Computed values

MoNi2Si2 (I4/mmm) was studied in GGA-PBEsol, where its G_VRH equals 50.70 GPa, its VRH-averaged elastic modulus E equals 141.3 GPa, its single-crystal elastic constant C11 equals 243.1 GPa, its single-crystal elastic constant C12 equals 230.1 GPa, its single-crystal elastic constant C13 equals 176.4 GPa and its single-crystal elastic constant C33 equals 333.3 GPa. Within PET-OMat-S (machine-learned potential), MgLaNi2As2 (#164) is found to have a G_VRH of 52.59 GPa, a VRH-averaged elastic modulus E of 134.3 GPa, a single-crystal elastic constant C11 of 201.3 GPa, a single-crystal elastic constant C12 of 66.94 GPa, a single-crystal elastic constant C13 of 63.07 GPa and a single-crystal elastic constant C33 of 132.1 GPa. Within PET-MAD-S 1.6 (machine-learned potential), In4GaAlP6 (#8) is found to have a G_VRH of 36.41 GPa, a VRH-averaged elastic modulus E of 92.92 GPa, a Poisson's ratio (Voigt–Reuss–Hill average) of 0.276, a calculated Vickers hardness (empirical relation) of 5.498 GPa, a speed of sound (longitudinal, polycrystalline) of 5.226 km s⁻¹ and a polycrystalline transverse sound velocity of 2.906 km s⁻¹. Within PET-OMat-S (machine-learned potential), Zr3As4 (#220) is found to have a G_VRH of 46.78 GPa, a VRH-averaged elastic modulus E of 123.1 GPa, a single-crystal elastic constant C11 of 178.4 GPa, a single-crystal elastic constant C12 of 77.51 GPa, a single-crystal elastic constant C44 of 44.47 GPa and a Poisson's ratio (Voigt–Reuss–Hill average) of 0.316. Within PET-OMat-S (machine-learned potential), CdCuZn2Se4 (#121) is found to have a G_VRH of 16.26 GPa, a VRH-averaged elastic modulus E of 44.37 GPa, a single-crystal elastic constant C11 of 66.73 GPa, a single-crystal elastic constant C12 of 47.69 GPa, a single-crystal elastic constant C13 of 47.78 GPa and a single-crystal elastic constant C33 of 69.87 GPa. Within MACE-MPA-0 (machine-learned potential), V2Nb2CN (P3m1) is found to have a G_VRH of 87.81 GPa, a VRH-averaged elastic modulus E of 235.8 GPa, a single-crystal elastic constant C11 of 387.0 GPa, a single-crystal elastic constant C12 of 170.3 GPa, a single-crystal elastic constant C13 of 175.9 GPa and a single-crystal elastic constant C33 of 433.5 GPa. Within SG4, Ca8Ir (#225) is found to have a G_VRH of 9.12 GPa, a VRH-averaged elastic modulus E of 23.64 GPa, a single-crystal elastic constant C11 of 26.80 GPa, a single-crystal elastic constant C12 of 15.52 GPa, a single-crystal elastic constant C44 of 12.59 GPa and a Poisson's ratio (Voigt–Reuss–Hill average) of 0.296. Within PET-MAD-S 1.6 (machine-learned potential), Cs2SnClBr5 (I4mm) is found to have a G_VRH of 6.41 GPa, a VRH-averaged elastic modulus E of 16.17 GPa, a single-crystal elastic constant C11 of 21.41 GPa, a single-crystal elastic constant C12 of 4.47 GPa, a single-crystal elastic constant C13 of 7.95 GPa and a single-crystal elastic constant C33 of 18.02 GPa.